1. V6MoRh5 [P2/m]: r2SCAN mean Bader basin volume (V) 9.8 Å³, mean Bader basin volume (Mo) 16.8 Å³, mean Bader basin volume (Rh) 17.8 Å³
2. AcSb3S6 [P21/m]: r²SCAN+rVV10 mean Bader basin volume (Ac) 23.0 Å³, mean Bader basin volume (Sb) 23.5 Å³, mean Bader basin volume (S) 28.2 Å³
3. CaPdZn [P-62m]: r2SCAN mean Bader basin volume (Ca) 13.6 Å³, mean Bader basin volume (Pd) 27.0 Å³, mean Bader basin volume (Zn) 18.8 Å³
4. AgGa3 [Pmm2]: r2SCAN mean Bader basin volume (Ag) 18.9 Å³, mean Bader basin volume (Ga) 17.6 Å³
5. Sr2Au3In [Fmmm]: r2SCAN mean Bader basin volume (Sr) 19.5 Å³, mean Bader basin volume (Au) 31.1 Å³, mean Bader basin volume (In) 27.3 Å³
6. SrRhZn4 [Pmma]: r2SCAN mean Bader basin volume (Sr) 20.3 Å³, mean Bader basin volume (Rh) 21.2 Å³, mean Bader basin volume (Zn) 18.6 Å³
7. Ni12AlSb3 [P4/mmm]: r2SCAN mean Bader basin volume (Ni) 11.8 Å³, mean Bader basin volume (Al) 5.5 Å³, mean Bader basin volume (Sb) 16.0 Å³
8. Heusler TbCu2In: r2SCAN mean Bader basin volume (Tb) 16.4 Å³, mean Bader basin volume (Cu) 17.0 Å³, mean Bader basin volume (In) 21.3 Å³
9. BaNiCo2F8 [P-1]: r²SCAN+U mean Bader basin volume (Ba) 25.0 Å³, mean Bader basin volume (Ni) 9.0 Å³, mean Bader basin volume (Co) 11.1 Å³, mean Bader basin volume (F) 14.0 Å³
10. Ba3SnP3 [Pnma]: r²SCAN+rVV10 mean Bader basin volume (Ba) 28.7 Å³, mean Bader basin volume (Sn) 24.8 Å³, mean Bader basin volume (P) 36.3 Å³
11. Sr5OSe4 [I4]: r²SCAN+rVV10 mean Bader basin volume (Sr) 19.4 Å³, mean Bader basin volume (O) 23.0 Å³, mean Bader basin volume (Se) 39.8 Å³
12. TiVSe3 [R-3]: r2SCAN mean Bader basin volume (Ti) 9.8 Å³, mean Bader basin volume (V) 11.2 Å³, mean Bader basin volume (Se) 27.4 Å³
13. Rb3BiV2O8 [P-3m1]: r2SCAN mean Bader basin volume (Rb) 25.6 Å³, mean Bader basin volume (Bi) 17.2 Å³, mean Bader basin volume (V) 7.6 Å³, mean Bader basin volume (O) 17.7 Å³
14. SrLa4Si3O13 [P63]: r2SCAN mean Bader basin volume (Sr) 16.0 Å³, mean Bader basin volume (La) 18.4 Å³, mean Bader basin volume (Si) 2.8 Å³, mean Bader basin volume (O) 15.2 Å³
15. SrMoON2 [P1]: r2SCAN mean Bader basin volume (Sr) 15.8 Å³, mean Bader basin volume (Mo) 9.7 Å³, mean Bader basin volume (O) 12.8 Å³, mean Bader basin volume (N) 13.5 Å³
16. PdCuAl2 [P4/mmm]: r2SCAN mean Bader basin volume (Pd) 22.9 Å³, mean Bader basin volume (Cu) 16.9 Å³, mean Bader basin volume (Al) 7.3 Å³
17. MnIr2Ga8 [C2/m]: r2SCAN mean Bader basin volume (Mn) 12.9 Å³, mean Bader basin volume (Ir) 23.5 Å³, mean Bader basin volume (Ga) 17.0 Å³
18. Na2TiSb2S6 [C2/m]: r2SCAN mean Bader basin volume (Na) 9.6 Å³, mean Bader basin volume (Ti) 9.3 Å³, mean Bader basin volume (Sb) 19.3 Å³, mean Bader basin volume (S) 30.6 Å³
19. Mg3Zn2Ga3 [Cmcm]: r2SCAN mean Bader basin volume (Mg) 7.1 Å³, mean Bader basin volume (Zn) 21.9 Å³, mean Bader basin volume (Ga) 26.7 Å³
20. Ce2Br5Cl [Pm]: r²SCAN+U mean Bader basin volume (Ce) 20.0 Å³, mean Bader basin volume (Br) 33.2 Å³, mean Bader basin volume (Cl) 28.0 Å³
21. BaMg3Pb2 [C2/m]: r2SCAN mean Bader basin volume (Ba) 31.8 Å³, mean Bader basin volume (Mg) 10.9 Å³, mean Bader basin volume (Pb) 57.9 Å³
22. Rb3NaCe2S6 [C2/m]: r²SCAN+rVV10 mean Bader basin volume (Rb) 27.8 Å³, mean Bader basin volume (Na) 9.7 Å³, mean Bader basin volume (Ce) 18.7 Å³, mean Bader basin volume (S) 34.4 Å³
23. Ba2FeSbS5 [Pnma]: r²SCAN+rVV10 mean Bader basin volume (Ba) 26.6 Å³, mean Bader basin volume (Fe) 11.4 Å³, mean Bader basin volume (Sb) 22.5 Å³, mean Bader basin volume (S) 30.2 Å³
24. Fe4CoNi7 [P-1]: r2SCAN mean Bader basin volume (Fe) 10.5 Å³, mean Bader basin volume (Co) 10.8 Å³, mean Bader basin volume (Ni) 11.3 Å³
25. La5ScMg4 [P4/mmm]: r2SCAN mean Bader basin volume (La) 32.9 Å³, mean Bader basin volume (Sc) 32.8 Å³, mean Bader basin volume (Mg) 29.6 Å³
26. BaPd4B [P6/mmm]: r2SCAN mean Bader basin volume (Ba) 22.9 Å³, mean Bader basin volume (Pd) 18.4 Å³, mean Bader basin volume (B) 7.5 Å³
27. Cs3MoS4 [Pnma]: r²SCAN+rVV10 mean Bader basin volume (Cs) 38.1 Å³, mean Bader basin volume (Mo) 15.4 Å³, mean Bader basin volume (S) 36.3 Å³
28. Ac3MoN5 [I4/mcm]: r2SCAN mean Bader basin volume (Ac) 21.9 Å³, mean Bader basin volume (Mo) 11.3 Å³, mean Bader basin volume (N) 15.6 Å³
29. CaCo2Mn4O12 [C2]: r²SCAN+U+rVV10 mean Bader basin volume (Ca) 12.9 Å³, mean Bader basin volume (Co) 7.3 Å³, mean Bader basin volume (Mn) 6.7 Å³, mean Bader basin volume (O) 12.7 Å³
30. TiTaSe4 [P2/m]: r²SCAN+rVV10 mean Bader basin volume (Ti) 9.6 Å³, mean Bader basin volume (Ta) 13.3 Å³, mean Bader basin volume (Se) 28.3 Å³
31. Y2ScP2 [P4/mbm]: r2SCAN mean Bader basin volume (Y) 16.0 Å³, mean Bader basin volume (Sc) 18.4 Å³, mean Bader basin volume (P) 27.8 Å³
32. Ni8SbAs2 [C2/m]: r2SCAN mean Bader basin volume (Ni) 11.1 Å³, mean Bader basin volume (Sb) 17.1 Å³, mean Bader basin volume (As) 14.1 Å³